Al<sub>4</sub>PtYGe<sub>2</sub> (space group R-3m) by r2SCAN -> Pt–Al nearest-neighbor distance 2.51 Å, Al–Ge nearest-neighbor distance 2.58 Å, Y–Ge nearest-neighbor distance 2.96 Å
Ga<sub>4</sub>Ir<sub>3</sub>RhY<sub>2</sub> (space group P-4m2) by r2SCAN -> Ir–Ga nearest-neighbor distance 2.43 Å, Rh–Ga nearest-neighbor distance 2.46 Å, Y–Rh nearest-neighbor distance 3.18 Å
W<sub>3</sub>NbTa<sub>4</sub> (space group Pmmm) by r2SCAN -> Ta–W nearest-neighbor distance 2.77 Å, Ta–Nb nearest-neighbor distance 2.81 Å
K2TiSnO4 (space group Pmmn) by r2SCAN -> Ti–O nearest-neighbor distance 1.79 Å, Sn–O nearest-neighbor distance 2.05 Å, K–O nearest-neighbor distance 2.77 Å
Fe<sub>7</sub>Zr<sub>3</sub>B<sub>2</sub> (space group R-3m) by r2SCAN -> Fe–B nearest-neighbor distance 2.10 Å, distance between nearest iron atoms 2.49 Å, Zr–B nearest-neighbor distance 2.88 Å, Zr–Fe nearest-neighbor distance 2.92 Å
La<sub>3</sub>NaGeS<sub>7</sub> (space group P6<sub>3</sub>) by r2SCAN -> Ge–S nearest-neighbor distance 2.19 Å, Na–S nearest-neighbor distance 2.76 Å, La–S nearest-neighbor distance 2.93 Å
Rh<sub>2</sub>Sr<sub>2</sub>Ge (space group Fdd2) by r2SCAN -> Rh–Ge nearest-neighbor distance 2.45 Å, Sr–Rh nearest-neighbor distance 3.09 Å
Rb<sub>2</sub>SrC<sub>2</sub>O<sub>6</sub> (space group R-3m) by r2SCAN -> C–O nearest-neighbor distance 1.29 Å, Sr–O nearest-neighbor distance 2.48 Å, Rb–O nearest-neighbor distance 2.96 Å